r2SCAN predicts that the (v$_{\mathrm{Ti}}$ + H$_{\mathrm{i}}$) complex in anatase (titanium(IV) oxide) (charge -3, C1 symmetry, local vibrational mode: the highest of 2, mainly a stretch of O-H) has a proportion of the vibrational mode's kinetic energy localised on the hydrogen of the defect of 0.94, a normalized kinetic energy distribution (KED) weight in the mode for a neighboring O atom 0.99 Å away from the defect's H of 0.06 and an angle between the c axis and the displacement of the defect H atom of 62 °.

r2SCAN predicts that the (Li$_{\mathrm{Ga}}$ + H$_{\mathrm{i}}$) complex in hexagonal gallium mononitride (charge -1, C3v symmetry, local vibrational mode: the 3rd highest of 6, mostly of atoms other than the defect's H and Li, in a phonon gap) has a normalized kinetic energy distribution (KED) weight in the mode for a neighboring N atom 1.01 Å away from the defect's H of 0.21, a highest single-atom kinetic energy fraction of the mode among 3 N neighbors at 1.92 Å from the defect Li atom of 0.17, a fractional contribution to the mode's kinetic energy from the 2nd largest contributor of 3 nitrogen atoms 1.92 Å from the defect's lithium of 0.17 and a KE(N)/KE(mode) for N at 1.92 Å from defect Li (3rd highest ratio of 3 such atoms) of 0.16.

r2SCAN predicts that the (Si$_{\mathrm{Hf}}$ + N$_{\mathrm{i}}$) complex in monoclinic hafnium(IV) oxide in P2$_{1}$/c, #14 (charge +2, C1 symmetry, local vibrational mode: the 2nd highest of 4, an asymmetric O-N-O stretch) has a proportion of the vibrational mode's kinetic energy localised on the nitrogen of the defect of 0.65, a normalized kinetic energy distribution (KED) weight in the mode for a neighboring O atom 1.32 Å away from the defect's N of 0.17 and a normalized kinetic energy distribution (KED) weight in the mode for a neighboring O atom 1.31 Å away from the defect's N of 0.15.

r2SCAN predicts that the (Ti$_{\mathrm{Si}}$ + H$_{\mathrm{i}}$) complex in β-trisilicon tetranitride (charge -2, Cs symmetry, local vibrational mode: the 6th highest of 7, mostly of atoms other than the defect's H, in a phonon gap) has a fractional contribution of a nearby silicon atom to the kinetic energy of the mode (greater of 2 such contributions) of 0.04 and a mode kinetic energy fraction on the smaller contributor of 2 nearby Si atoms of 0.04.

r2SCAN predicts that the (C$_{\mathrm{O}}$ + N$_{\mathrm{O}}$) complex in corundum (aluminum(III) oxide) (charge -1, C1 symmetry, local vibrational mode: the only one) has a proportion of the vibrational mode's kinetic energy localised on the carbon of the defect of 0.76, a normalized kinetic energy distribution (KED) weight in the mode for a neighboring Al atom 1.89 Å away from the defect's C of 0.08, a normalized kinetic energy distribution (KED) weight in the mode for a neighboring Al atom 1.83 Å away from the defect's N of 0.05, a proportion of the vibrational mode's kinetic energy localised on the nitrogen of the defect of 0.02 and an angle between the c axis and the displacement of the defect C atom of 52 °.

r2SCAN gives interstitial F next to interstitial O in zinc-blende SiGe in F-43m (an ordered alloy, charge -1, Cs symmetry, local vibrational mode: the 5th highest of 7 found about its light atoms, in a phonon gap) (remark: the defect has a further local mode, which wasn't calculated) a proportion of the vibrational mode's kinetic energy localised on the fluorine of the defect of 0.42, a kinetic energy distribution (KED) fraction for one silicon atom 1.63 Å from the defect's oxygen of 0.32, a fraction of the mode's kinetic energy on a nearby Ge atom of 0.11, a kinetic energy distribution (KED) fraction for one germanium atom 1.81 Å from the defect's oxygen of 0.03 and an angle between ⟨110⟩ and the displacement of the defect F atom of 18 °.

r2SCAN predicts that the (Ti$_{\mathrm{Hf}}$ + H$_{\mathrm{i}}$) complex in HfSiO$_{4}$ (hafnium(IV) silicate) in I4$_{1}$/amd, #141 (charge +1, C1 symmetry, local vibrational mode: the 2nd highest of 4, a bend or wag of H across its bond to O) (remark: may lie within the host's longitudinal optical band) has a proportion of the vibrational mode's kinetic energy localised on the hydrogen of the defect of 0.84, a normalized kinetic energy distribution (KED) weight in the mode for a neighboring O atom 0.99 Å away from the defect's H of 0.05, a fraction of the mode's kinetic energy on a nearby Si atom of 0.04 and an angle between the c axis and the displacement of the defect H atom of 64 °.

r2SCAN gives the (C$_{\mathrm{Si}}$ + Li$_{\mathrm{i}}$) complex in alpha-quartz silicon(IV) oxide (charge 0, C1 symmetry, local vibrational mode: the 2nd highest of 3, mainly a stretch of O-C, in a phonon gap) a proportion of the vibrational mode's kinetic energy localised on the carbon of the defect of 0.46, a normalized kinetic energy distribution (KED) weight in the mode for a neighboring O atom 1.41 Å away from the defect's C of 0.23, a normalized kinetic energy distribution (KED) weight in the mode for a neighboring O atom 1.36 Å away from the defect's C of 0.07, a fraction of the mode's kinetic energy on a nearby Si atom of 0.03 and an angle between the c axis and the displacement of the defect C atom of 75 °.

r2SCAN predicts that the (F$_{\mathrm{O}}$ + N$_{\mathrm{O}}$) complex in InGaZnO$_{4}$ (indium gallium zinc oxide) in P2/m, #10 (Ga and Zn ordered in rows, charge 0, C1 symmetry, local vibrational mode: the only one) has a proportion of the vibrational mode's kinetic energy localised on the nitrogen of the defect of 0.79 and a kinetic energy distribution (KED) fraction for one gallium atom 1.86 Å from the defect's nitrogen of 0.05.

r2SCAN predicts that C$_{\mathrm{O}}$ in wurtzite zinc monoxide in P6$_{3}$mc, #186 (charge -1, Cs symmetry, local vibrational mode: the highest of 3, mainly a stretch of Zn-C) has a proportion of the vibrational mode's kinetic energy localised on the carbon of the defect of 0.82, a kinetic energy distribution (KED) fraction for one zinc atom 1.94 Å from the defect's carbon of 0.05 and an angle between the c axis and the displacement of the defect C atom of 79 °.

r2SCAN predicts that the (C$_{\mathrm{i}}$ + O$_{\mathrm{i}}$) complex in 4H-carborundum (4H polytype, charge +2, Cs symmetry, local vibrational mode: the highest of 6 found about its light atoms, mainly a stretch of C-C) (remark: further local modes may be missing) has a proportion of the vibrational mode's kinetic energy localised on the carbon of the defect of 0.67, a proportion of the vibrational mode's kinetic energy localised on one carbon atom 1.39 Å from the defect's carbon of 0.28 and an angle between the c axis and the displacement of the defect C atom of 13 °.

r2SCAN gives the (Be$_{\mathrm{Ga}}$ + Cl$_{\mathrm{O}}$) complex in monoclinic gallium sesquioxide (charge 0, at a 4-fold site of Ga and a 3-fold site of O, Cs symmetry, local vibrational mode: the 2nd highest of 2) (remark: may lie within the host's longitudinal optical band) a proportion of the vibrational mode's kinetic energy localised on the beryllium of the defect of 0.38, a fraction of the mode's kinetic energy on a nearby O atom of 0.09, a normalized kinetic energy distribution (KED) weight in the mode for a neighboring O atom 1.63 Å away from the defect's Be of 0.08, a fraction of the mode's kinetic energy on an O atom 1.59 Å from the defect's Be (larger fraction of 2 such atoms) of 0.06 and a mode kinetic energy fraction on O at 1.59 Å from the defect Be atom (lower value of 2 such neighbors) of 0.05.

r2SCAN gives the (H$_{\mathrm{i}}$ + N$_{\mathrm{i}}$) complex in wurtzite aluminium nitride in P6$_{3}$mc, #186 (charge -2, Cs symmetry, local vibrational mode: the 4th highest of 4) a proportion of the vibrational mode's kinetic energy localised on the nitrogen of the defect of 0.41, a mode kinetic energy fraction on N at 1.55 Å from the defect's N of 0.40, a fraction of the mode's kinetic energy on an Al atom 1.75 Å from the defect's H (larger fraction of 2 such atoms) of 0.05, a mode kinetic energy fraction on Al at 1.75 Å from the defect H atom (lower value of 2 such neighbors) of 0.05 and an angle between the c axis and the displacement of the defect N atom of 74 °.

r2SCAN predicts that the (Pd$_{\mathrm{Si}}$ + H$_{\mathrm{i}}$) complex in diamond cubic elemental silicon in Fd$\bar{3}$m, #227 (charge 0, C1 symmetry, local vibrational mode: the 2nd highest of 2, mainly a stretch of Si-H) (remark: less sure, as it changed much in a smaller cell) has a proportion of the vibrational mode's kinetic energy localised on the hydrogen of the defect of 0.95, a kinetic energy distribution (KED) fraction for one silicon atom 1.71 Å from the defect's hydrogen of 0.04 and an angle between ⟨110⟩ and the displacement of the defect H atom of 23 °.

r2SCAN gives Al on Y's site next to interstitial H in cubic Y2O3 in Ia-3 (charge +1, C1 symmetry, local vibrational mode: the 5th highest of 6, mainly a stretch of O-Al) (remark: the structure may be metastable in r2SCAN; may lie within the host's longitudinal optical band) a normalized kinetic energy distribution (KED) weight in the mode for a neighboring O atom 1.83 Å away from the defect's Al of 0.22, a proportion of the vibrational mode's kinetic energy localised on the aluminum of the defect of 0.20, a fraction of the mode's kinetic energy on a nearby O atom of 0.12, a normalized kinetic energy distribution (KED) weight in the mode for a neighboring O atom 1.85 Å away from the defect's Al of 0.03 and a normalized kinetic energy distribution (KED) weight in the mode for a neighboring O atom 1.82 Å away from the defect's Al of 0.03.

r2SCAN gives interstitial O in diamond-cubic Ge in Fd-3m (at the measured lattice, charge 0, C1 but nearly C2 symmetry, local vibrational mode: the highest of 2, an asymmetric Ge-O-Ge stretch) a proportion of the vibrational mode's kinetic energy localised on the oxygen of the defect of 0.91, a squared amplitude of the normalised mass-weighted eigenvector on a Ge atom 1.77 Å from the defect O, larger of 2 such values of 0.04, a lesser of the fractional contributions to the mode kinetic energy from the 2 Ge neighbours 1.77 Å away from the O of the defect of 0.04 and an angle between ⟨111⟩ and the displacement of the defect O atom of 0 °.